FePdSnPb₃ (space group C2, monoclinic) by GGA-PBEsol => mean distance from Pb to its 15 nearest neighbours 3.335 Å, mean distance from Sn to its 15 nearest neighbours 3.329 Å